Q: What does PET-OMAD-S (machine-learned potential) give for AgAs (P63/mmc)?
A: The lowest zone-center optical phonon frequency (negative if imaginary) is 74.26 cm^-1.

Task: estimate the DFT-PBE result for GaAlBi2 (P3m1).
Answer: lowest zone-center optical phonon frequency (negative if imaginary) 26.17 cm^-1

Task: estimate the DFT (LDA) result for CsPbBr2Cl (P4/mmm) (-2% (110) biaxial strain).
Answer: lowest zone-center optical phonon frequency (negative if imaginary) -64.14 cm^-1

Task: estimate the DFT (LDA) result for ScPb2NbO6 (Pmm2).
Answer: lowest zone-center optical phonon frequency (negative if imaginary) -89.00 cm^-1

Task: estimate the GFN1-xTB (tight binding) result for hcp Ir (P63/mmc) (-3% (0001) biaxial strain).
Answer: lowest zone-center optical phonon frequency (negative if imaginary) 61.45 cm^-1

Q: What does PBE+D3(BJ) give for beta-GaS (-1.5% (0001) biaxial strain)?
A: The lowest zone-center optical phonon frequency (negative if imaginary) is 25.54 cm^-1.

Task: estimate the MACE-MPA-0 (machine-learned potential) result for CoNi2Pd (P3m1).
Answer: lowest zone-center optical phonon frequency (negative if imaginary) 88.31 cm^-1

Q: What does PET-OMat-S (machine-learned potential) give for LiNa2CuTe2 (P-6m2)?
A: The lowest zone-center optical phonon frequency (negative if imaginary) is 47.01 cm^-1.

Q: What does DFT (r2SCAN) give for BeSc2P2Te (P-6m2)?
A: The lowest zone-center optical phonon frequency (negative if imaginary) is 64.52 cm^-1.

Q: What does PET-OMat-S+D3(BJ) (machine-learned potential) give for In3GaSe3S (P3m1)?
A: The lowest zone-center optical phonon frequency (negative if imaginary) is 19.02 cm^-1.

Task: estimate the CHGNet 0.3.0 (machine-learned potential) result for a sheet of GeSSe.
Answer: lowest zone-center optical phonon frequency (negative if imaginary) 111.7 cm^-1

Task: estimate the SevenNet-0 (machine-learned potential) result for LuNbO4 (Cmmm).
Answer: lowest zone-center optical phonon frequency (negative if imaginary) -105.6 cm^-1

Q: What does GFN1-xTB (tight binding) give for B2NAs (P-4m2) (+1% biaxial strain in the (110) plane)?
A: The lowest zone-center optical phonon frequency (negative if imaginary) is 307.3 cm^-1.

Q: What does MACE-MPA-0 (machine-learned potential) give for LuTaO4 (Cmmm)?
A: The lowest zone-center optical phonon frequency (negative if imaginary) is -83.23 cm^-1.

Task: estimate the PET-OMat-S (machine-learned potential) result for SnC4 (R3m).
Answer: lowest zone-center optical phonon frequency (negative if imaginary) 43.54 cm^-1

Q: What does DFT-PBEsol give for Li2CrO4 (Cmcm)?
A: The lowest zone-center optical phonon frequency (negative if imaginary) is 91.80 cm^-1.

Task: estimate the EAM (force field) result for L12 AuCu3.
Answer: lowest zone-center optical phonon frequency (negative if imaginary) 117.4 cm^-1

Q: What does DFT (r2SCAN) give for a two-dimensional crystal of GeSb2SeTe3 (biaxial in-plane strain ε = +4%)?
A: The lowest zone-center optical phonon frequency (negative if imaginary) is 25.85 cm^-1.

Q: What does non-SCC DFTB (tight binding) give for SiO2 (P6322) (8 GPa)?
A: The lowest zone-center optical phonon frequency (negative if imaginary) is -70.26 cm^-1.

Q: What does RPBE give for hexagonal La2O2S (P-3m1) (+0.75% biaxial strain in the (0001) plane)?
A: The lowest zone-center optical phonon frequency (negative if imaginary) is 96.33 cm^-1.

Q: What does DFT-PBE give for BiSeCl (Pnma) (6 GPa)?
A: The lowest zone-center optical phonon frequency (negative if imaginary) is 31.76 cm^-1, the ε∞ (isotropic average) is 10.04 and the n_avg (long-wavelength limit, mean over directions) is 3.168.

Task: estimate the DFT (r2SCAN) result for a sheet of BN.
Answer: lowest zone-center optical phonon frequency (negative if imaginary) 828.7 cm^-1

Task: estimate the DFT (r2SCAN) result for HgMg3S2Se2 (P3m1).
Answer: lowest zone-center optical phonon frequency (negative if imaginary) 29.10 cm^-1

Q: What does DFT-PBEsol give for RuFe3Si4 (R3) (-1% (0001) biaxial strain)?
A: The lowest zone-center optical phonon frequency (negative if imaginary) is 192.9 cm^-1.

Q: What does MACE-MPA-0 (machine-learned potential) give for TiHfSi4 (F222)?
A: The lowest zone-center optical phonon frequency (negative if imaginary) is 137.5 cm^-1.

Task: estimate the DFT (r2SCAN) result for Pt2BC2 (I4/mmm).
Answer: lowest zone-center optical phonon frequency (negative if imaginary) -318.0 cm^-1

Q: What does DFT (LDA) give for ScAgI4 (P2/m)?
A: The lowest zone-center optical phonon frequency (negative if imaginary) is 26.47 cm^-1.

Task: estimate the SevenNet-0 (machine-learned potential) result for CaSrNb2O6 (P4/mmm).
Answer: lowest zone-center optical phonon frequency (negative if imaginary) -79.21 cm^-1

Task: estimate the DFT-PBEsol result for L21 NbFe2Al (+1.5% biaxial (001) strain at constant perpendicular cell length).
Answer: lowest zone-center optical phonon frequency (negative if imaginary) 219.2 cm^-1

Q: What does SevenNet-l3i5 (machine-learned potential) give for a two-dimensional crystal of GeAsSe (in-plane uniaxial ε = +2%, ⊥ shortest lattice translation)?
A: The lowest zone-center optical phonon frequency (negative if imaginary) is 20.15 cm^-1.

Q: What does PET-OMAD-S (machine-learned potential) give for InAlSe3 (R-3)?
A: The lowest zone-center optical phonon frequency (negative if imaginary) is 57.20 cm^-1.

Q: What does GFN1-xTB (tight binding) give for Al4SbPAs2 (Pm) (-1% (001) biaxial strain)?
A: The lowest zone-center optical phonon frequency (negative if imaginary) is -41.58 cm^-1.